Crystal & Symmetry & Case & Functional & Result \\
\hline
VGeP & I4mm & - & PBEsol & wavenumber of the lowest-lying optical phonon at the Brillouin zone centre (negative if imaginary) 187.6 cm⁻¹ \\
Si2CSn & No. 42 & +3.6% biaxial strain in (001), no Poisson relaxation & LDA & theoretical electronic band gap 0.00 eV \\